| Crystal | Symmetry | Functional | Intensity reflection coefficient at 450 nm [%] | Intensity reflection coefficient at 550 nm [%] | Intensity reflection coefficient at 633 nm [%] | Intensity reflection coefficient at 650 nm [%] |
|---|---|---|---|---|---|---|
| Ga<sub>2</sub>InSc<sub>2</sub> | #127 | r²SCAN | 51 | 51 | 50 | 51 |